Calculated properties

According to PET-MAD-S 1.6+D3(BJ) (machine-learned potential), monoclinic La4TeSe3At4 (Cm) has a lowest optical phonon frequency at Γ (imaginary shown as negative) of 30.05 cm-1. At the TPSS level, tetragonal TaPt2Ni (I4/mmm) shows a N(E) within ~0.2 eV of E_F of 0.421 states/eV per atom and a mean magnitude of the group velocity on the Fermi surface of 4.873 10⁵ m/s. According to DFT (r2SCAN), tetragonal W2Ru3Al (P4/mmm) has a mean atomic volume of 14.3 Å^3/atom. At the PET-OMat-S (machine-learned potential) level, Ti3Cu3SiGe2 (P-62m) shows a mean atomic volume of 14.4 Å^3/atom. According to TPSSh, monoclinic In2AlGaP2Sb2 (Cm) ((010) in-plane biaxial strain of -1.6%) has a calculated bandgap of 1.18 eV. At the DFT (r2SCAN) level, AlB2-type ZrB2 (P6/mmm) (-2.4% uniaxial deformation along [1-100]) shows a lowest optical phonon frequency at Γ (imaginary shown as negative) of 448.7 cm-1. According to PET-OMAD-S (machine-learned potential), In3Ga (Pm-3m) has a formation energy from the elements of 0.04 eV atom⁻¹. According to PBEsol0, tetragonal BaTiPb2O6 (P4mm) has a lowest optical phonon frequency at Γ (imaginary shown as negative) of -68.07 cm-1. At the DFT (r2SCAN) level, B2 NiAl (Pm-3m) (+2.25% shear strain between [001] and [110]) shows a lowest optical phonon frequency at Γ (imaginary shown as negative) of 294.3 cm-1. At the optB88-vdW level, Y2GaAl (P4/mmm) shows a N(E) within ~0.2 eV of E_F of 0.402 states/eV per atom and a mean magnitude of the group velocity on the Fermi surface of 4.901 10⁵ m/s. At the HISS level, tetragonal HfPtAg (I4mm) shows a bulk modulus of 163 GPa. According to BEEF-vdW, cubic Sr3InO (Pm-3m) ((001) in-plane biaxial strain of +2%) has a mean atomic volume of 29.5 Å^3/atom. At the DFT (r2SCAN) level, monoclinic AlNO4 (P21) shows a lowest optical phonon frequency at Γ (imaginary shown as negative) of 69.06 cm-1. According to DFT-PBEsol, rhombohedral Cd3ZnSeTe3 (R3m) ((10-10) in-plane biaxial strain of -1.5%) (remark: without LO-TO splitting) has a top zone-centre optical mode of 217 cm-1. According to MACE-MPA-0+D3(BJ) (machine-learned potential), monoclinic Hf3TiN4Br4 (Pm) has a mean atomic volume of 18.2 Å^3/atom. According to DFT (r2SCAN), rhombohedral NaIrSe2 (R3m) has an electron effective mass of 0.30 mₑ. According to HSE03, orthorhombic Sc2Ni2Ge (Immm) has a calculated bandgap of 0.00 eV. According to DFT (LDA), ScNiC2 (Amm2) has a mean atomic volume of 10.0 Å^3/atom. According to hybrid DFT (HSE06), LaIrGa3 (I4mm) has a c33 of 144.1 GPa, a c44 of 30.74 GPa, a Hill-averaged Poisson ratio of 0.353, an isotropic aggregate V_P of 3.824 km/s, a polycrystalline transverse sound velocity of 1.821 km/s and an elastic Debye temperature θ_D of 224.4 K. At the vdW-DF3-opt1 level, ScPt2Ag (I4/mmm) shows a mean atomic volume of 16.3 Å^3/atom. At the DFT-PBEsol level, MgSc2HfO6 (R3) shows a c33 of 245.8 GPa, a c44 of 80.16 GPa, a Hill-averaged Poisson ratio of 0.297, an isotropic aggregate V_P of 7.032 km/s, a polycrystalline transverse sound velocity of 3.781 km/s and an elastic Debye temperature θ_D of 557.2 K. At the r2SCAN+D3(BJ) level, trigonal Sn3S2Se2Te2 (P3m1) shows a volumetric mass density of 5.666 g/cm³, an average nearest-neighbor distance ⟨d_NN⟩ of 2.722 Å, an a-axis length of 3.857 Å, a lattice parameter c of 18.96 Å and a Sn-site bond length averaged over the 6 nearest neighbours of 2.750 Å. According to DFT (r2SCAN), monoclinic Cs3Bi3SeS5 (Cm) has a direction-averaged optical dielectric constant of 7.122 and a static refractive index n(0) averaged over directions of 2.669. According to DFT-PBEsol, rhombohedral MgZn4S4Te (R3m) (remark: doubtful) has an isotropic average of the lattice thermal conductivity tensor at 300 K of 8.458 W m⁻¹ K⁻¹, a κ_L perpendicular to c at 300 K of 10.59 W m⁻¹ K⁻¹, a κ_L along the c axis at 300 K of 4.189 W m⁻¹ K⁻¹ and an isotopically pure lattice thermal conductivity κ_pure at 300 K, averaged over x, y and z of 8.769 W m⁻¹ K⁻¹. At the DFT-PBEsol level, monoclinic Cs2LiAgThO4 (Cm) shows a lowest optical phonon frequency at Γ (imaginary shown as negative) of 47.53 cm-1, a direction-averaged optical dielectric constant of 4.406 and a static refractive index n(0) averaged over directions of 2.099. According to HISS, orthorhombic Cr2InGaO8 (Imm2) (remark: doubtful) has a calculated bandgap of 1.80 eV. At the hybrid DFT (HSE06) level, cubic Hf3TaP (Pm-3m) (remark: without LO-TO splitting) shows a top zone-centre optical mode of 530 cm-1. At the DFT (r2SCAN) level, orthorhombic MoPd (Pmma) shows a formation energy from the elements of 0.01 eV atom⁻¹. At the SCAN level, cubic ZrNiCuAl (F-43m) shows a formation energy from the elements of -0.58 eV atom⁻¹. At the DFT (LDA) level, orthorhombic IrAl2 (Immm) shows a N(E) within ~0.2 eV of E_F of 0.179 states/eV per atom and a mean magnitude of the group velocity on the Fermi surface of 7.871 10⁵ m/s. At the SCAN+rVV10 level, trigonal Pd2AgSn2 (P3m1) shows a calculated bandgap of 0.00 eV. At the HSE06+BSE level, triclinic LaTeO3F (P-1) (+0.5% uniaxial deformation along [100]) (remark: doubtful) shows a binding energy E_b of the lowest-energy direct exciton of 1.252 eV, a photon energy of the first optically allowed exciton resonance of 3.864 eV and a n at 589 nm including e–h interaction of 1.906.